monoclinic Co3Pt7 (No. 12) by DFT-r2SCAN → mean Bader effective charge QB of Co 0.70 e, mean Bader effective charge QB of Pt -0.30 e